Calculated properties

r2SCAN+rVV10 run on BiNbO3(O2) (P21/c) finished: formation energy = -1.86 eV/atom